A nearest-neighbor V(Zn)–Cu(Zn) pair in ZnO (charge +1, spin 2, about C1 symmetry, nucleus: Cu with 4 O at 1.82 to 1.94 Å, part of the defect and with the most spin) was studied in r2SCAN on HSE06 geometries (remark: not checked against measurements; the ground state is unsure; sensitive to the k-mesh; rough, as it's sensitive to the k-mesh), where its ⁶³Cu NQCC (eQV_zz/h) equals 34.7 MHz.

Within PBEsol on HSE06 geometries, the Cuᵢ defect in alpha-quartz SiO₂ (charge +2, spin 1/2, about C1 symmetry, nucleus: Cu with 4 O at 1.89 to 2.26 Å, part of the defect and with the most spin) (remark: not checked against measurements) is found to have a ⁶³Cu NQCC (eQV_zz/h) of -51.5 MHz.

Cu on Hf's site in HfZrO4 (Pc) (polar orthorhombic phase, Hf and Zr in alternate (001) planes, charge +1, spin 2, about C1 symmetry, nucleus: Cu with 6 O at 1.94 to 2.22 Å, part of the defect and with the most spin) was studied in HSE06 (remark: not checked against measurements; this charge is never the stable one; a lower, rearranged state exists), where its ⁶³Cu NQCC (eQV_zz/h) equals -8.89 MHz and its electric field gradient asymmetry parameter equals 0.24.